Calculated properties

bilayer of GaSe-type Ga2SSe (Se-Ga-Ga-S from the bottom) on GaS sliding from AbbA BaaB to AbbA CbbC stacking, stacking order: bottom → top, anions: uppercase, in-plane lattices: strained to match; optB86b-vdW (remark: not checked against measurements; sensitive to the choice of valence shells); interlayer binding energy (in AbbA BaaB stacking) 18.94 meV/Å²; sliding barrier out of AbbA BaaB stacking 12.97 meV per unit cell; sliding barrier per area (out of AbbA BaaB stacking) 1.133 meV/Å²; barrier to interlayer sliding starting from AbbA CbbC stacking 12.19 meV per unit cell; peak interlayer shear stress (out of AbbA BaaB stacking) 260 MPa
amorphous In$_{2}$O$_{3}$, In atom (bonded to 5 O at 2.03 to 2.18 Å), defect-free, melt-quenched sample 6; DFT-r2SCAN (remark: such values missed their lab check, which had only other elements; a learned potential made the glass); ¹¹⁵In quadrupolar coupling constant C_Q 92 MHz; asymmetry parameter of the nuclear quadrupole interaction 0.28
IrSi in Pnma, #62, Ca replacing Si ($\mathrm{Ca_{Si}}$), chemical-potential range limited by precipitation of the pure elements or by vacancies forming spontaneously, without other compounds as competing phases; RPBE on r²SCAN geometries (remark: not checked against measurements; may not be converged with the cell's size); solution energy of Ca under Ir-rich conditions, relative to bulk Ca 1.43 eV; solution energy of Ca under Si-rich conditions, relative to bulk Ca 2.75 eV
Ge substituting for Cu in amorphous Cu$_{50}$Ta$_{50}$, site average; PBEsol on r²SCAN geometries (remark: the same calculation in r2SCAN missed its lab check; a learned potential made the glass; only 1 site gave a value; sites were chosen for an easy hop of the host's atom); activation energy of the vacancy hop relative to that of Cu itself (difference in barriers minus vacancy binding) 0.20 eV
O vacancy near the interface of nitrided SiO2 on Si0.75Ge0.25(110) strained to Si, at a depth of 0.6 Å in amorphous SiO$_{2}$ from interface 1, 2-fold coordinated by Si; HISS (remark: one site in one model; shallow levels aren't counted); q (E$_{VBM}$ ≤ E$_{F}$ ≤ E$_{CBM}$, Si$_{0.75}$Ge$_{0.25}$) 0.00 e
a-InGaZnO (In:Ga:Zn = 3:1:1), In atom (neighbours O at 2.14, 2.17, 2.24, 2.26 and 2.28 Å; H at 1.83 Å; nearest metal Ga at 3.01 Å; 1.83 Å from the defect) at an O vacancy holding one H (charge 0; as H on metal; the missing O was bonded to 3 In; nearest metals In at 2.0 Å, In at 2.1 Å, In at 2.1 Å, Ga at 3.5 Å and In at 3.8 Å); HSE06 on r²SCAN geometries (remark: not checked against measurements; a learned potential made the glass; it may ionize in a larger cell; this method's Ga and In couplings were 30 to 70% too small in two measured radicals; the isotropic part lacks core polarization; this form is never the stable one in HSE06); A$_{iso}$(¹¹⁵In) 170 MHz; smallest-magnitude eigenvalue of the In-115 hyperfine matrix 159 MHz; intermediate-magnitude principal value of the ¹¹⁵In hyperfine tensor 159 MHz; strongest principal hyperfine coupling to the indium-115 nucleus 191 MHz
interstitial O near the interfaces of the HfO$_{2}$/SiO$_{2}$ stack on Si(110), 0.4 Å into the Si from interface 1, the upper (110) face of Si against SiO2, bonded to 2 Si at charge 0; HISS (remark: one site in one model; shallow levels aren't counted); stable charge state throughout the Si band gap 0.00 e
N substituting for O at the (-111) twin boundary in monoclinic HfO2, most stable site, charge -1, one solute atom per 1.32 nm²; DFT-r2SCAN (remark: no finite-size charge correction; the two grains differ in potential); shortest N-Hf distance from the solute 2.08 Å; shortest N-O distance from the solute 2.53 Å; Bader charge of solute N -1.76 e; Voronoi volume V$_{V}$ of solute N 11.9 Å^3
amorphous In-Zn-O with In:Zn = 1:1, Zn atom (bonded to 4 O; 2.59 Å from the defect) at an O vacancy holding two H (charge +2; as one H on metal and a hydroxyl; the missing O was bonded to 3 In and 1 Zn; nearest metals Zn at 1.8 Å, In at 2.2 Å, In at 2.3 Å, In at 2.8 Å and In at 3.0 Å); LAK on r²SCAN geometries (remark: such values missed their lab check; a learned potential made the glass); ⁶⁷Zn quadrupolar coupling constant C_Q 17.3 MHz
rutile GeO$_{2}$ in P4$_{2}$/mnm, #136, H–Al complex ($\mathrm{H_{i}}$–$\mathrm{Al_{Ge}}$), charge 0, C1 symmetry, atom: the defect's Al, with 6 O as neighbours; DFT-r2SCAN; Einstein frequency along the stiffest axis (all other atoms fixed) 528 1/cm; single-atom vibrational frequency along the axis of intermediate stiffness with all other atoms frozen 431 1/cm; single-atom vibrational frequency in the softest direction with all other atoms frozen 397 1/cm
amorphous In-Zn oxide (In:Zn = 5:1), O atom (bonded to 4 In; 3.40 Å from the defect) at an O vacancy with one H 4.1 Å away (charge +1; as H on metal; the missing O was bonded to 4 In; the metals nearest to the vacant site are In at 2.2 Å, In at 2.3 Å, In at 2.5 Å, In at 2.7 Å and Zn at 2.9 Å); DFT-r2SCAN (remark: not checked against measurements; a learned potential made the glass; without the cell's charged background, about 0.2 eV higher per unit of positive charge; with the core hole its sign may differ); initial-state oxygen 1s core-electron binding energy minus its mean value in the film without defects -0.01 eV; O 1s BE shift (initial state only, same atom, defective minus pristine) -0.07 eV
W in Pm$\bar{3}$n, #223, Na in solid solution; optB86b-vdW on r²SCAN geometries (remark: the same calculation in r2SCAN missed its lab check on differences between solutes); activation energy for vacancy-mediated diffusion at equilibrium, referenced to the most stable site 5.83 eV
amorphous Ga-Zn-O with Ga:Zn = 2:1, O atom (bonded to 3 Ga; 2.85 Å from the defect) at an O vacancy (charge 0; the missing O was bonded to 2 Ga and 1 Zn; nearest metals Ga at 1.4 Å, Ga at 1.7 Å, Zn at 2.3 Å, Ga at 3.1 Å and Ga at 3.1 Å); DFT-r2SCAN (remark: such values missed their lab check; a learned potential made the glass); ¹⁷O QCC (C_Q) 6.11 MHz; asymmetry parameter of the nuclear quadrupole interaction 0.30
Janus monolayer SnSiTe$_{2}$ of SnS type with Si–Te in the top sublayer and Sn–Te in the bottom sublayer, polar input structure, geometry optimized; r²SCAN+rVV10 (remark: not checked against measurements; another form is lower than the polar one); lattice constant along the armchair (AC) axis 4.687 Å; zigzag lattice parameter a$_{zz}$ 4.237 Å; thickness t between the top and bottom planes of atoms 2.85 Å; armchair component of the polar cation displacement 0.413 Å; in-plane polarization P_2D 390 pC/m; electrostatic potential step ΔV (upper minus lower vacuum) -0.537 V
α-quartz SiO$_{2}$ in P3$_{2}$21, #154, Cd replacing Si ($\mathrm{Cd_{Si}}$), charge +2, spin 2, about C2 symmetry, nucleus: Si with 4 O at 1.60 to 1.63 Å, 3.44 Å from the atom with the most spin, mean of 2 alike; r²SCAN on HSE06 geometries (remark: a lower, rearranged state exists; the ground state is unsure); site spin magnetisation (Voronoi-cell integration) -0.001 electrons
monoclinic ZrO$_{2}$ in P2$_{1}$/c, #14, Hf–C complex ($\mathrm{Hf_{Zr}}$–$\mathrm{C_{O}}$), charge +3, spin 1/2, on the O site with 3 Zr at a mean 2.09 Å, about C1 symmetry, nucleus: Zr with 7 O at 2.09 to 2.23 Å, 2.92 Å from the atom with the most spin; DFT-HSE06; C$_{Q}$(⁹¹Zr) 26.6 MHz; nuclear quadrupole coupling asymmetry η 0.58; site spin magnetisation (Voronoi-cell integration) 0.009 electrons; N$_{s}$↑ − N$_{s}$↓ in the atom's PAW sphere 0.002 electrons; atomic p spin population ρ$_{p}$ (PAW sphere) 0.001 electrons; atomic d spin population ρ$_{d}$ (PAW sphere) 0.006 electrons
amorphous In-Ga-O with In:Ga = 1:5, Ga atom (bonded to 4 O; 3.34 Å from the defect) at an O vacancy (charge 0; the missing O was bonded to 1 In and 2 Ga; nearest metals Ga at 1.3 Å, Ga at 1.4 Å, In at 2.6 Å, Ga at 3.3 Å and In at 3.7 Å); DFT-r2SCAN (remark: such values missed their lab check; a learned potential made the glass); ⁷¹Ga quadrupolar coupling constant C_Q -17.1 MHz; asymmetry parameter of the nuclear quadrupole interaction 0.35
fcc Ir Σ3(112)[1$\bar{1}$0] symmetric tilt GB with F solute, on Ir sites, solute coverage 2.76 atoms/nm²; r²SCAN + Landauer transport (remark: this method missed its lab check on pure metals' clean boundaries; may not be converged); increase in resistance-area product over the clean boundary 0.137 fΩ m²; resistance-area product 0.712 fΩ m²; ⟨R⟩, average electron reflection probability 58.7 %; specific Landauer conductance (per unit area) 0.8247 ×10¹⁵ S/m²
rutile SnO$_{2}$, Ru replacing Sn ($\mathrm{Ru_{Sn}}$), charge 0, spin 1, about D2h symmetry, nucleus: O with 1 Ru at 2.01 Å and 2 Sn at 2.07 Å, 2.01 Å from the atom with the most spin, mean of 4 alike; PBEsol on HSE06 geometries; isotropic ¹⁷O HFCC -0.14 MHz; anisotropic part b of the ¹⁷O hyperfine interaction (A∥ = a$_{iso}$ + 2b) -6.80 MHz; nuclear quadrupole coupling constant of ¹⁷O 5.67 MHz; site spin magnetisation (Voronoi-cell integration) 0.084 electrons
C substituting for O, with H added, near the a-SiO$_{2}$/a-InGaZnO$_{4}$ interface, a-SiO$_{2}$ side of interface 1, d = 1.2 Å; DFT-r2SCAN (remark: one site in one model; one charge is only metastable; the same calculation in HSE06 missed its lab check); E(0/-1) − E$_{V}$, with E$_{V}$ of amorphous InGaZnO$_{4}$ 1.66 eV
added chlorine atom in amorphous Ir$_{45}$Ta$_{55}$, averaged over cells, 50% occupancy of the most stable site in equilibrium with ideal Cl$_{2}$ gas; PBEsol on rescaled r²SCAN geometries (remark: not checked against measurements; the glass itself settled at a site, which makes this unsure; a most stable site has a host atom moved to another place, and a lower one may have been missed; a site's energy may be too low, if the glass itself settled; a learned potential made the glass); log10 of the gas pressure in bar at 25 °C 29.3; log10 of the gas pressure in bar at 100 °C 25.3; log10 of the gas pressure in bar at 400 °C 18.2
polar orthorhombic (Pca21) HfO$_{2}$ with La on 6.25% of the cation sites and compensating vacancies on 1.56% of the O sites, Hf$_{30}$La$_{2}$O$_{63}$ SQS (one configuration), (001) film strained biaxially by +1%, collective polarization reversal, o-t-o path; DFT-PBEsol (remark: not checked against measurements; the tetragonal structure is no minimum here, so the path may pass by others); barrier height for polarization switching 75.2 meV per formula unit; ΔE(reversed − initial), same dopant site occupancy 38.1 meV per formula unit; spontaneous polarization P$_{s}$ (half the switched charge along c) 44.7 μC cm⁻²
cubic Y2O3 in Ia-3, Co on Y's site, charge +2, spin 3, on the Y site with 6 O at a mean 2.28 Å, about C1 symmetry, nucleus: O with 4 Y at 2.20 to 2.37 Å, 5.39 Å from the atom with the most spin; DD-PBE0 on HSE06 geometries (remark: a lower, rearranged state exists); isotropic ¹⁷O HFCC -1.96 MHz; anisotropic part b of the ¹⁷O hyperfine interaction (A∥ = a$_{iso}$ + 2b) -1.64 MHz; nuclear quadrupole coupling constant of ¹⁷O 0.93 MHz; site spin magnetisation (Voronoi-cell integration) 0.056 electrons
Al(C$_{2}$H$_{5}$)$_{3}$ on Al/Ni-terminated NiAl(110) + 0.6 iPr-amd/nm² precoverage, 1.64 nm² cell, iPr-amd: N,N'-diisopropylacetamidinate; rev-vdW-DF2; total net Bader charge summed over the adsorbate atoms -0.26 e; work function change upon adsorption, ΔΦ 0.03 eV; highest unscaled harmonic adsorbate frequency ω$_{max}$ 2982 1/cm
MgO in Fm$\bar{3}$m, #225, Sc–Sc complex ($\mathrm{Sc_{Mg}}$–$\mathrm{Sc_{Mg}}$), lowest-energy configuration for each charge state; DD-r²SCAN (remark: the pair may not be bound; not checked against measurements); Ω$_{rel}$ for q = +2 with E$_{F}$ at the valence-band maximum 10.9 Å^3; V$_{rel}$ (q = +2, E$_{F}$ = CBM) 31.6 Å^3; lowest (most negative or least positive) strain derivative of the formation energy among defect orientations, (001) biaxial tension, charge state +2, Fermi level at the valence band maximum -173 meV/%; maximum dE_f/dε over defect orientations for biaxial tensile strain in the (001) plane, q = +2, E$_{F}$ at the VBM -171 meV/%; strain derivative of the defect formation energy for uniaxial stress along [110] (tensile strain positive), charge state +2, E$_{F}$ at the VBM, minimum over defect orientations -85 meV/%; formation energy change per unit tensile strain under [110] uniaxial stress, highest value over orientations, q = +2, E$_{F}$ at the valence band maximum -78 meV/%
Si(001)-2×1 surface without adsorbates, band of the Si-H stretch of SiH bonded to B, two Si and Sn (one mode per cell) at the reacting site after the step BH3(g) → BH2* + H* (at the two atoms of one dimer (bare Si and bare Sn)), lateral cell size 2.4 nm²; DFT-PBEsol (remark: the product may have lower forms); harmonic wavenumber 1989 1/cm
the reaction MoF6* → MoF5* + F* on Si-terminated tetragonal MoSi2(112) precovered with 6.5 Cl per nm², 1.24 nm² cell; RPBE//rev-vdW-DF2 (remark: the surface itself rearranges; the layer rearranges into a higher form than its reference, and a lower one may exist; may include a further rebuilding of the surface; it binds differently on the clean surface; the clean surface's value is doubtful); change in apparent activation energy relative to the clean surface, both measured from the gas phase 1.81 eV
SiC in F-43m, in shear on (110) along [001], other stresses relaxed; DFT-PBEsol (remark: the same calculation in r2SCAN missed its lab check); theoretical strength in shear τ$_{th}$ (first local maximum of the Cauchy stress) 56.6 GPa
antipolar orthorhombic (Pbca) Hf0.5Zr0.5O2 with Sn on 6.25% of the cation sites, clamped to the polar phase's (001) plane at -2% biaxial strain, in its own lowest orientation, one quasi-random Hf15Zr15Sn2O64 cell; r²SCAN+rVV10; effective coordination of Sn atoms 6.8; mean interatomic distance from Sn to its bonded neighbors 2.131 Å; effective coordination of Hf atoms 6.8; mean interatomic distance from Hf to its bonded neighbors 2.137 Å; effective coordination of Zr atoms 6.8; mean interatomic distance from Zr to its bonded neighbors 2.149 Å
SbCl$_{3}$(tetrahydrofuran) → SbCl$_{3}$ + tetrahydrofuran, isolated molecules, thf: tetrahydrofuran; CCSD(T)//ωB97X-D3(BJ) (remark: not checked against measurements); BDE(0 K) 0.46 eV
surface reaction SiH$_{3}$Cl_ad → SiH$_{3}$_ad + Cl_ad on Si-terminated NbSi$_{2}$(10$\bar{1}$2) in the presence of 6.5 coadsorbed Br per nm², simulation cell of 1.53 nm² in the surface plane; harmonic transition-state theory on optB88-vdW//rev-vdW-DF2 (remark: the same calculation in rev-vdW-DF2 missed its lab check on clean surfaces' barriers; the surface itself rearranges; only an estimate, as no saddle converged); log10 k$_{fwd}$ (s⁻¹) at 200 °C -1.2; log10 k$_{fwd}$ (s⁻¹) at 300 °C 0.9; log10 k$_{fwd}$ (s⁻¹) at 400 °C 2.3; base-10 logarithm of the per-site reverse rate constant in s⁻¹ at 300 °C and unit coverages 4.4; decadic logarithm of the reactive sticking coefficient at 300 °C in the absence of blocking by the layer -11.4
CH$_{3}$C(CH$_{2}$)N* → CH$_{2}$C(CH$_{2}$)N* + H* on η2-CuAl(001) (Al/Cu-terminated, axis convention b < c < a); rev-vdW-DF2 (remark: the barrier may be too low, as DFT didn't follow the whole path); breaking C-H bond distance at the TS 2.03 Å; ν$_{imag}$ of the transition state (magnitude, slab frozen) 192 1/cm; net adsorbate charge at the transition state from Bader analysis -2.24 e; ZPE correction to the forward barrier -0.17 eV